r²SCAN on r²SCAN+rVV10 geometries gives a Ga atom (in C2H5Ga; bonded to C, and to 3 O of the surface) of the adsorbed product of the step O-H* + O-GaEt2* → (O)2GaEt* + C2H6 (earlier: GaEt3 binds at O-H and loses Et as C2H6) on OH-terminated amorphous InGaZnO4 (6.9 OH nm⁻²) (coverage 0.86 per nm²) (remark: one small patch, and a learned potential made the glass; the surface is metastable, as it has a lower form; the product may have lower forms) a ground-state QTAIM charge of Ga of 1.62 e, a QTAIM charge of Ga in the presence of the core hole, including the hole's charge of 1.96 e and an adsorbate Bader electron gain in the core-hole state (overstates charge transfer) of 0.39.
r²SCAN on PBEsol geometries gives randomly placed Br atoms on Ir sites in Ir in Fm-3m (5.8 per 100 lattice sites) a DOS at EF of 0.89 states/(eV atom).
r2SCAN meta-GGA predicts that diffusion of the pair of substitutional Al and a vacancy on Si sites along the (114)[1-10] symmetric tilt grain boundary in C11b MoSi2 (remark: not checked against measurements) has a defect formation energy at the boundary minus that of the same defect in bulk MoSi2 of -2.42 eV.
rev-vdW-DF2 predicts that the band of the umbrella of CH3 bonded to N (mixed with the antisymmetric deformation of CH3 bonded to N; one mode per cell) at the reacting site after the step SiMe3(NMe2) → SiMe3* + NMe2* on clean β-Si3N4(0001) slab (1.5 nm² cell) (remark: such values missed their lab check in r2SCAN+rVV10; the product may have lower forms) has a harmonic vibrational wavenumber ν̃ of 1428 cm⁻¹.